Computed values

Task: estimate the r2SCAN result for cubic GdIn₃ [No. 221].
Answer: occupation n_5d per Gd atom 2.5, gadolinium 5d band centre (filled states only, Fermi level at zero) -2.22 eV, occupation n_4f per Gd atom 7.0, gadolinium 4f band centre (filled states only, Fermi level at zero) -5.59 eV, occupation n_5s per In atom 1.1 and indium 5s band centre (filled states only, Fermi level at zero) -5.45 eV